Computed values

compound  symmetry  functional  calculated min. direct gap [eV]
Na<sub>2</sub>LiTlF<sub>6</sub>  Fm-3m  HSE06@PBE  5.304